At the DFT (PBEsol) level, the band of the umbrella of CH3 bonded to N (2 modes per cell) at the reacting site after the step O-H* + O-Hf(C5H5)(NMe2)2* → (O)2Hf(C5H5)(NMe2)* + HNMe2 (earlier: HfCp(NMe2)3 binds at O-H and loses NMe2 as HNMe2) on amorphous SiO2 with a surface OH density of 4.1 nm⁻² (in-plane cell area of 1.5 nm²) (remark: not checked against measurements; one small patch, and a learned potential made the glass; the product may have lower forms; rough, from few k-points) shows an integrated IR absorption intensity per cell, summed over both in-plane polarisations of 3.1 km/mol. According to DFT (PBEsol), the band of the symmetric N-H stretch of weakly hydrogen-bonded NH2 bonded to Si (one mode per cell) at the reacting site after the step N-H* + SiMe3(NMe2) → N-SiMe3* + HNMe2 on Si(100)-(2×1), with one NH2 and one H on each dimer, and every NH2 on the same side of the row (1.2 nm² cell) (remark: not checked against measurements; the product may have lower forms; rough, from few k-points) has an integrated IR absorption intensity per cell, summed over both in-plane polarisations of 9.1 km/mol.